Calculated properties

HSE06-D3(BJ)//r²SCAN+rVV10 run on Cu2O(100) with 5.6 bridging OH per nm² (a model of copper's native oxide), reaction O-H* + MoO2(acac)2 → O-MoO(OH)(acac)2* (MoO2(acac)2 = bis(acetylacetonato)dioxomolybdenum), 1.43 nm² cell (remark: r2SCAN+rVV10 missed its lab check on barriers; a higher saddle may lie on the way; an unconfirmed saddle) finished: transition-state energy (relative to the separated reactants) = 0.01 eV
rev-vdW-DF2//r²SCAN+rVV10 run on clean Ru(0001), reaction CCTBA → Co2(CO)5(C6H10)* + CO* (CCTBA = dicobalt hexacarbonyl tert-butylacetylene) at a full inhibitor layer of butanethiol (bound by BuSH → C4H9S* + ½ H2; 5.7 per nm²), 1.57 nm² cell (remark: not checked against measurements; a surface atom is drawn up, over an unknown barrier; from a constrained structure, not a true saddle; the inhibitors move aside, over an unknown barrier) finished: transition-state energy (relative to the separated reactants) = 5.37 eV, activation barrier (from the adsorbed state) = 5.97 eV, shift of the transition-state energy by the inhibitor (inhibited less uninhibited surface, each at its best site) = 11.29 eV
r²SCAN+rVV10 run on bare Ir(111), reaction Ru(EtCp)2 → C14H17Ru* + H* (by C-H scission; Ru(EtCp)2 = bis(ethylcyclopentadienyl)ruthenium) at a full inhibitor layer of (dimethylamino)trimethylsilane (bound by SiMe3(NMe2) → SiC5H14N* + ½ H2; 1.9 per nm²), 1.59 nm² cell (remark: not checked against measurements) finished: transition-state energy (relative to the separated reactants) = 0.60 eV, activation barrier (from the adsorbed state) = 1.50 eV, shift of the transition-state energy by the inhibitor (inhibited less uninhibited surface, each at its best site) = 2.74 eV, reaction energy (from the separated reactants to the adsorbed products) = -0.15 eV
r²SCAN+rVV10 run on bare TiN(100), reaction Ru(tmm)(CO)3 → Ru(tmm)(CO)2* + CO* (Ru(tmm)(CO)3 = tricarbonyl(trimethylenemethane)ruthenium) at a full inhibitor layer of diethyl sulfide (bound by Et2S → C2H5S* + C2H5*; 2.2 per nm²), 1.78 nm² cell (remark: not checked against measurements; a higher saddle may lie on the way; an unconfirmed saddle; other bonds change too) finished: transition-state energy (relative to the separated reactants) = 1.22 eV, activation barrier (from the adsorbed state) = 2.13 eV, shift of the transition-state energy by the inhibitor (inhibited less uninhibited surface, each at its best site) = 1.99 eV